Simulation summary

HSE06 predicts that monoclinic TaNi (#11) has a heat of formation of -0.11 eV per atom.
r2SCAN gives monoclinic Sr4SbAs3H4 (#8) an average nearest-neighbor distance for arsenic atoms of 1.543 Å and an average nearest-neighbor distance for antimony atoms of 1.745 Å.
r2SCAN gives rhombohedral Cs3Au3P2 (#166) (+2.25% uniaxial strain along [11-20]) a mean atomic volume of 32.9 Å³/atom.
HSE06 predicts that tetragonal TiPd2Sb (#123) has a calculated E_g of 0.00 eV.